Computed values

## Zn and Ti co-doped wurtzite AlN (8.33% and 8.33% of cation sites, respectively), σ = 0, single SQS configuration, Al$_{40}$Zn$_4$Ti$_4$N$_{48}$
DFT-r2SCAN results
static k value perpendicular to the c-axis at fixed strain: 8.78
c-axis static dielectric constant, strain-clamped: 11.48